Calculated properties

| compound | symmetry | functional | remark | energy of mixing from Ti6InGa and Ti6InSn in the P-6m2 structure [meV/atom] |
|---|---|---|---|---|
| Ti12In2GaSn | No. 187 | r2SCAN meta-GGA | doubtful: it includes the strain energy of another functional's geometry | -1.344 |